{"formula": "HfN/HfO2/SiO2 structure (t_HfO2 = 2.3 nm, t_SiO2 = 0.7 nm) whose cap, oxygen, contact and second planes respectively contain 2 Al, 3 vacant site(s), 4 vacant site(s) and 2 O", "xc": "Our DFT code (LDA)", "gate voltage at threshold [V]": 0.0207, "log₁₀ of the leakage current density through the gate stack [A/cm²]": -4.81, "effective work function [eV]": 4.23, "ideal work of adhesion [J/m^2]": 6.26}
{"formula": "TiC on 1.8 nm HfO2 and 0.7 nm SiO2, oxygen plane with 3 N, contact plane with 4 Al", "xc": "Our DFT code (PBE)", "gate voltage at threshold [V]": -0.0418, "log₁₀ of the leakage current density through the gate stack [A/cm²]": -2.43, "effective work function [eV]": 4.16, "ideal work of adhesion [J/m^2]": 5.86}
{"formula": "NbN on 2.5 nm HfO2 and 0.4 nm SiO2, oxygen plane with 3 N", "xc": "Our DFT code (LDA)", "gate voltage at threshold [V]": 0.200, "log₁₀ of the leakage current density through the gate stack [A/cm²]": -4.84, "effective work function [eV]": 4.40, "ideal work of adhesion [J/m^2]": 8.21}
{"formula": "ZrN/HfO2/SiO2 heterostructure (t_HfO2 = 1.8 nm, t_SiO2 = 0.7 nm) whose cap, oxygen and contact planes respectively contain 1 Zr, 3 vacant site(s) and 4 vacant site(s)", "xc": "VASP (PBE)", "gate voltage at threshold [V]": 0.0149, "sheet carrier concentration in the channel [10¹²/cm²]": 10.8, "effective work function [eV]": 4.22}